First-principles data

At the PBEsol level, ScRh6Ir in Fm-3m, cubic shows a density of 12.72 g/cm³ and a states at Fermi level of 0.81 per eV per atom. At the r2SCAN level, MnPd2Zn in I4/mmm, tetragonal shows a largest atomic moment of 4.10 μB, a magnetisation of 0.00 T, a size of the spin polarisation at Fermi level of 0.0 % and a lead of parallel spins over the best other order of -65 meV per magnetic atom. According to r2SCAN, CdAsP in I212121 has an energy of formation of -0.15 eV/atom. According to HSE06, S2I2 in Aea2, orthorhombic has a computed least direct gap of 2.29 eV.